{"formula": "MAX-phase GaTi₂N", "xc": "OFR2", "energy of formation [eV/atom]": -1.3}